{"compound": "alpha-quartz silicon dioxide", "space_group": "P3221", "system": "Cu–B complex (Cu_i–B_Si), net spin 0 μB at charge 0 and 1 μB at charge -1", "method": "HISS", "remark": "one charge is never the lowest (negative U); this method missed its lab check", "(−1/0) level relative to the valence band maximum [eV]": 8.12, "(−1/0) level's depth below the conduction band minimum [eV]": 0.85}
{"compound": "hexagonal gallium(III) nitride", "system": "P–Cd complex (P_N–Cd_Ga), in its lowest form at each charge", "method": "r²SCAN", "remark": "the pair may not be bound; its two charges lie on unlike sites or axes; not checked against measurements", "(−1/0) level relative to the valence band maximum [eV]": 0.95, "shift per unit pressure of the (0/-1) defect level measured from the valence band edge, ET − EV [meV/GPa]": 7, "pressure dependence of the (0/-1) level depth below EC, d(EC − ET)/dP [meV/GPa]": 29}
{"compound": "luzonite-type Ga0.75Al0.25As", "system": "substitutional Au on the Ga site (Au_Ga), an ordered alloy", "method": "r²SCAN with HSE06 band edges", "remark": "not converged with the cell's size; spin-orbit coupling matters here, and is left out; less sure for a partly filled d or f shell; a lower state may be missing", "(−1/0) level relative to the valence band maximum [eV]": 0.44, "(−1/0) level's depth below the conduction band minimum [eV]": 1.23}
{"compound": "monoclinic hafnium dioxide", "system": "Cu–La complex (Cu_i–La_Hf), net spin 0 μB at charge 0 and 1 μB at charge -1, in a metastable form at charge 0", "method": "HISS", "remark": "one charge is never the lowest (negative U); this method missed its lab check", "(−1/0) level relative to the valence band maximum [eV]": 5.93, "(−1/0) level's depth below the conduction band minimum [eV]": 0.65}
{"compound": "A-lanthanum(III) oxide", "system": "substitutional Fe on the La site (Fe_La), net spin 6 μB at charge +3 and 7 μB at charge +2, in a metastable form at charge +3", "method": "r²SCAN", "remark": "the same atoms are lower as another defect; may be a broken-symmetry spin state; the spin is unsure; the host itself traps this carrier about as well; this method missed its lab check", "(+2/+3) level relative to the valence band maximum [eV]": 0.31, "(+2/+3) level's depth below the conduction band minimum [eV]": 3.92}
{"compound": "periclase (magnesia)", "system": "substitutional N on the O site (N_O), net spin 1 μB at charge +2 and 2 μB at charge +1", "method": "HISS", "remark": "one charge is never the lowest (negative U); this method missed its lab check", "(+1/+2) level relative to the valence band maximum [eV]": 0.65, "(+1/+2) level's depth below the conduction band minimum [eV]": 7.16}
{"compound": "wurtzite aluminium nitride", "space_group": "P63mc", "system": "Al self-interstitial (Al_i), net spin 1 μB at charge 0 and 0 μB at charge -1, in a metastable form at charge -1", "method": "HSE", "(−1/0) level relative to the valence band maximum [eV]": 5.26, "(−1/0) level's depth below the conduction band minimum [eV]": 0.34}
{"compound": "single Al atom adsorbed on free-standing puckered SnSe monolayer", "method": "r²SCAN+rVV10", "remark": "such values missed their lab check", "(+1/+2) level relative to the valence band maximum [eV]": -0.26, "(+1/+2) level's depth below the conduction band minimum [eV]": 1.64, "vacuum-referenced (+2/+1) charge transition level [eV]": -4.91, "(−1/+1) level relative to the valence band maximum [eV]": 1.10, "(−1/+1) level's depth below the conduction band minimum [eV]": 0.29, "vacuum-referenced (+1/-1) charge transition level [eV]": -3.55}